First-principles data

Compound; Symmetry; Case; Method; E_vac − E_F [eV]
(130) HfFe surface; No. 63; -; DFT-r2SCAN; 3.83
MnCuBi; P4/nmm; (001) surface; DFT-r2SCAN; 3.65
(112̄0) Mn₃Co₂ surface; No. 166; -; DFT-r2SCAN; 4.55
(011̄5) Mn₂Co₃Ge surface; No. 166; -; DFT-r2SCAN; 4.48
(104) Fe₅Si₃ surface; No. 123; -; DFT-r2SCAN; 4.80
FeNiGe; Cmcm; (001) surface; DFT-r2SCAN; 4.07
PdTl; P213; (210) surface; DFT-r2SCAN; 4.07
(116) Nb₂Fe surface; No. 139; -; DFT-PBEsol; 3.95
(110) Ta₂NiC₂ surface; No. 139; NM calculation; DFT-r2SCAN; 4.09
Mg3Co2Ru; P-3m1; (10-11) surface; DFT-PBEsol; 3.52
(101̄7) Y₂Fe₃Ru surface; No. 166; -; DFT-r2SCAN; 3.26
(221) Mn₃Sn surface; No. 221; -; DFT-r2SCAN; 4.02
(102) AgCu₂SbS₄ surface; No. 121; -; DFT-r2SCAN; 5.58
(111) VFe surface; No. 140; -; DFT-PBEsol; 4.36
Fe3AlC; R-3m; (11-20) surface; DFT-r2SCAN; 4.43
BaAuAs; P63/mmc; (10-12) surface; DFT-r2SCAN; 3.09
(011̄5) L1₁-ordered PtCu surface; -; -; DFT-r2SCAN; 5.00
(213̄0) Zr₅Pb₃Si surface; No. 193; -; DFT-r2SCAN; 4.06
(011̄5) GaSbPo₂ surface; No. 166; -; r2SCAN+D4; 4.09
(102) LuCrCoSi₂ surface; No. 129; -; DFT-r2SCAN; 3.85
(131) YAlB₄ surface; No. 65; -; DFT-r2SCAN; 4.00
(121) Cr₅PdGa₆ surface; No. 71; -; DFT-r2SCAN; 4.37
(111) InSn₃Sb surface; No. 12; -; r2SCAN+rVV10; 4.49
CrRu3; P63/mmc; (0001) surface; DFT-r2SCAN; 4.64